Within r2SCAN+rVV10, Nb1 S2 Se6 Sn3 (P3m1) is found to have an electronic DOS in a window of about ±0.4 eV centered on the Fermi energy of 0.213 states/eV per atom.